Computed values

HfZrOs4Si2 (P4/mmm) / r²SCAN / magnetic moment 0.0 μB/atom